Computed values

CdPb2Se3 (P-3m1) | SevenNet-l3i5 (machine-learned potential) | Hill shear modulus: 19.62 GPa | Hill Young's modulus EH: 52.40 GPa | C11: 75.32 GPa | C12: 41.21 GPa | C13: 42.40 GPa | C33: 75.90 GPa
SnCu₂Te₃ (Imm2, No. 44) | PBEsol | lowest optical phonon frequency at Γ (imaginary shown as negative): 45.41 cm-1
ordered Mg₀.₅Zn₀.₅O (P4/nmm, No. 129), +3% [100] uniaxial strain | PBEsol (remark: without LO-TO splitting) | highest optical phonon frequency at Γ: 574 cm-1
AgBiSF2 (Cmcm) | LDA (remark: doubtful: it relaxed to a cell whose proportions differ from the given one's by over 8%) | volume: 18.5 Å^3/atom
Cu3AsTe2Se2 (C2), +1% uniaxial strain along [001] | HSE06 | volume: 24.1 Å^3/atom
ordered Mg₀.₇₅Hg₀.₂₅S (P4̄3m, No. 215), -2.25% [001] uniaxial strain | MS0 | volume: 23.3 Å^3/atom
Fe₃CrZr₂ (R3̄m, No. 166) | r2SCAN (remark: not the ground state; doubtful) | volume: 15.2 Å^3/atom
Al₃AsSb₂ (P3m1, No. 156) | PBEsol | E_form: -0.20 eV/atom
Ag₃Nb₄ (P6/mmm, No. 191) | MS-PBEl | volume: 17.6 Å^3/atom
Pd₃AgTa₂ (Pm, No. 6) | SevenNet-0 (machine-learned potential) | K0: 177 GPa
Rb₂SBr₄ (I4/mmm, No. 139) | r2SCAN+SOC | effective mass of electrons: 0.72 m0
CdZn₂BeSe₄ (P4̄2m, No. 111) | r2SCAN (remark: without LO-TO splitting) | highest optical phonon frequency at Γ: 430 cm-1
Au₂SbAsS₄ (P1, No. 1), -1% equibiaxial strain in (010) | PBEsol (remark: without LO-TO splitting) | highest optical phonon frequency at Γ: 404 cm-1
In2Si2S3O3 (P1), +1% uniaxial strain along [001] | PET-MAD-S 1.6 (machine-learned potential) (remark: without LO-TO splitting) | highest optical phonon frequency at Γ: 839 cm-1
Cu₄Ti₃ (I4/mmm, No. 139), +2% equibiaxial strain in (001) | HSE06 | calculated E_gap: 0.00 eV
TaO (R3̄m, No. 166), under an applied pressure of 16 GPa | HISS | calculated E_gap: 0.00 eV